Calculated properties

Formula  Symmetry  Method  Result
rhombohedral NiGaSi2O6  R3  HSE  maximum atom-resolved spin moment 1.601 Bohr magnetons
tetragonal ordered Cd0.2Hg0.8Se0.4Te0.6  I-4m2  MACE-MPA-0 (machine-learned potential)  formation energy from the elements -0.25 eV atom⁻¹